{"formula": "Ca₅Si₂Bi", "sg": "Fmmm", "xc": "r2SCAN+SOC", "average DOS within approximately ±0.4 eV of the Fermi level [states/eV per atom]": 0.297}
{"formula": "ZnSe", "case": "niobium-on-zinc substitution, substituted fraction x = 1/16", "xc": "mTASK", "total spin moment per cell [μB]": 3, "max. atomic spin moment ms [μB]": 2.134}